First-principles data

Q: What does rVV10 give for a free-standing 2D crystal of I7Ta3Te (#186) (2-layer) (remark: doubtful)?
A: The ionization potential (IP) is 5.3 eV.

Task: estimate the vdW-DF2 result for a (100) slab of GaN4PZn2 (#82) (slab thickness = 8.9 Å).
Answer: ionization potential (IP) 6.6 eV

Task: estimate the mBEEF result for a (11-20) slab of BiBr6HgRb (#149) (slab thickness = 3.7 Å).
Answer: ionization potential (IP) 6.9 eV

Q: What does r2SCAN meta-GGA give for a (110) slab of CuMgP (#216) (slab thickness = 10.2 Å)?
A: The ionization potential (IP) is 3.8 eV.

Task: estimate the r2SCAN meta-GGA result for a (010) slab of As2Ga5PSb2 (#8) (slab thickness = 6.1 Å).
Answer: ionization potential (IP) 5.2 eV

Task: estimate the HSE06 hybrid DFT result for a (110) slab of AsBiSe (#62) (slab thickness = 3.5 Å).
Answer: ionization potential (IP) 5.4 eV

Task: estimate the DFT (PBEsol) result for a (001) slab of HfS2 (#227) (slab thickness = 5.1 Å).
Answer: ionization potential (IP) 6.0 eV

Task: estimate the PBE0@PBE result for a (010) slab of Al3As2P (#44) (slab thickness = 17.9 Å).
Answer: ionization potential (IP) 6.2 eV

Q: What does HSE06 hybrid DFT give for a (100) slab of CsHO (#62) (slab thickness = 6.6 Å)?
A: The ionization potential (IP) is 4.5 eV.

Q: What does DFT (PBEsol) give for the (001) surface of Tl2HgBr4 (C2/m) (7.4 Å film)?
A: The ionization potential (IP) is 5.7 eV.

Task: estimate the r²SCAN+rVV10 result for a (010) slab of FeNb2O6 (#12) (slab thickness = 5.6 Å).
Answer: ionization potential (IP) 3.6 eV

In the lab, GaTe (C2/m) shows an ionisation energy of 4.95 eV.
Q: What does DFT-LDA give for a free-standing 2D crystal of GaTe (#166) (2-layer)?
A: The ionization potential (IP) is 5.1 eV.